With revTPSS, we obtain for cubic double perovskite Ba2CaMoO6 a ΔEf of -2.72 eV atom⁻¹.
Calculations on LaFeAl2O6 (space group Fm-3m) with DFT (r2SCAN) (remark: not the ground state; doubtful: it includes the strain energy of another functional's geometry) yield a ΔEf of -2.73 eV atom⁻¹.
With DFT (PBE), we obtain for MgCuPI (space group Pmm2, orthorhombic) a ΔEf of -0.29 eV atom⁻¹.
Calculations on Co4Cu3Al7 (space group P3m1, trigonal) with DFT (r2SCAN) (remark: doubtful: it includes the strain energy of another functional's geometry) yield a ΔEf of -0.06 eV atom⁻¹.
With PBE+D3(BJ), we obtain for Li2P3 (space group C2/m, monoclinic) a ΔEf of -0.35 eV atom⁻¹.
With DFT (r2SCAN), we obtain for ordered Si0.5Sn0.5 (space group F-43m, cubic) a ΔEf of 0.15 eV atom⁻¹.
With DFT (PBE), we obtain for Ga2Al2N3P (space group Cm, monoclinic) a ΔEf of -0.57 eV atom⁻¹.
Calculations on B32 LiZn with PET-OMAD-S (machine-learned potential) yield a ΔEf of -0.20 eV atom⁻¹.
With DFT (PBEsol), we obtain for Sr2HfNbO6 (space group P4/mmm, tetragonal) (remark: doubtful: it includes the strain energy of another functional's geometry) a ΔEf of -3.16 eV atom⁻¹.
Calculations on HfMoNbS6 (space group P3m1, trigonal) with PBE+D3(BJ) yield a ΔEf of -1.13 eV atom⁻¹.
With DFT (LDA), we obtain for PbSiN2 (space group P3m1) (remark: doubtful: it includes the strain energy of another functional's geometry) a ΔEf of -0.52 eV atom⁻¹.
Calculations on Si7C9 (space group Pmm2, orthorhombic) with r2SCAN+rVV10 yield a ΔEf of 0.80 eV atom⁻¹.
With DFT (PBE), we obtain for NiAs-type scandium monotelluride a ΔEf of -1.17 eV atom⁻¹.
Calculations on Ga2B2N3P (space group Pmm2, orthorhombic) with PET-OMAD-S (machine-learned potential) (remark: doubtful: it includes the strain energy of another functional's geometry) yield a ΔEf of -0.08 eV atom⁻¹.
With DFT (PBE), we obtain for W2MoO9 (space group Cmmm, orthorhombic) a ΔEf of -2.06 eV atom⁻¹.
Calculations on sodium bismuthate(V) (NaBiO3) (space group R3c, rhombohedral) (started as R3c) with DFT (LDA) yield a ΔEf of -1.19 eV atom⁻¹.
Calculations on MgSnGe2O7 (space group C2, monoclinic) with vdW-DF-C09 yield a ΔEf of -1.92 eV atom⁻¹.
Calculations on PbZnS2 (space group P-6m2, hexagonal) with SevenNet-l3i5 (machine-learned potential) (remark: doubtful: it includes the strain energy of another functional's geometry) yield a ΔEf of -0.45 eV atom⁻¹.
With rVV10, we obtain for CdHgS2 (space group P-6m2) a ΔEf of -0.24 eV atom⁻¹.
With revTPSS, we obtain for MgO2 (space group I41/amd) (remark: doubtful: it includes the strain energy of another functional's geometry) a ΔEf of -0.79 eV atom⁻¹. Measurements on MgO2 (Pa-3) find a formation enthalpy of -148.9 kcal/mol, or -2.152 eV/atom (298 K).
With PBE+U, we obtain for MgGdPtIn3 (space group Pmma) a ΔEf of -0.53 eV atom⁻¹.
With DFT (PBEsol), we obtain for ordered Si0.5Ge0.5O2 (space group Cmmm, orthorhombic) a ΔEf of -2.19 eV atom⁻¹.
With r2SCAN+rVV10, we obtain for tin sesquioxide (Sn2O3) (space group Cmcm, orthorhombic) (remark: doubtful: it includes the strain energy of another functional's geometry) a ΔEf of -1.65 eV atom⁻¹.
Calculations on ordered Mg0.5Zn0.5S0.75Se0.25 (space group P1, triclinic) (P1 order with 67% unlike pairs) with DFT (PBEsol) yield a ΔEf of -1.06 eV atom⁻¹.
With DFT (PBE), we obtain for PZO (PbZrO3) (space group P4mm, tetragonal) a ΔEf of -2.48 eV atom⁻¹.
With DFT (LDA), we obtain for NbReSSe3 (space group P3m1, trigonal) (remark: doubtful: it includes the strain energy of another functional's geometry) a ΔEf of -0.60 eV atom⁻¹.
With DFT (PBE), we obtain for ordered Na0.5Li0.5TaO3 (space group Pmm2, orthorhombic) (remark: doubtful: it includes the strain energy of another functional's geometry) a ΔEf of -2.66 eV atom⁻¹.
Calculations on V3AlC2 (space group P63/mmc) with DFT (LDA) (remark: doubtful: it includes the strain energy of another functional's geometry) yield a ΔEf of -0.59 eV atom⁻¹.
With DFT (PBEsol), we obtain for VTaSe4 (space group P-6m2) (remark: doubtful: it includes the strain energy of another functional's geometry) a ΔEf of -0.75 eV atom⁻¹.
Calculations on PbTi2HfS6 (space group P4/mmm, tetragonal) with rev-vdW-DF2 (remark: doubtful: it includes the strain energy of another functional's geometry) yield a ΔEf of -0.90 eV atom⁻¹.
Calculations on CdHgAsBr (space group R3m) with DFT (PBEsol) yield a ΔEf of -0.22 eV atom⁻¹.
With RPBE, we obtain for Nb2ZrCN2 (space group I4/mmm, tetragonal) (remark: doubtful: it includes the strain energy of another functional's geometry) a ΔEf of -0.88 eV atom⁻¹.